With PBEsol on HSE06 geometries, we obtain for a Si dangling bond (backed by three C) (charge 0; spin moment 1 μB; 0.4 Å into the 4H-SiC from the interface; nearest its centre are Si at 0.0 Å, C at 1.9 Å and C at 1.9 Å) in a stack of SiO2 on 4H-SiC(1-100) (remark: atoms' shifts narrowly missed their lab check; one small model of the interface) an initial-state Si 2p binding-energy shift caused by the defect (mean over 5 atoms 3.1 Å from the defect's centre) of 0.00 eV, an initial-state Si 2p binding-energy shift caused by the defect (one atom 3.3 Å from the defect's centre) of 0.01 eV, an initial-state O 1s binding-energy shift caused by the defect (one atom 3.4 Å from the defect's centre) of 0.05 eV and an initial-state C 1s binding-energy shift caused by the defect (mean over 2 atoms 3.5 Å from the defect's centre) of 0.01 eV.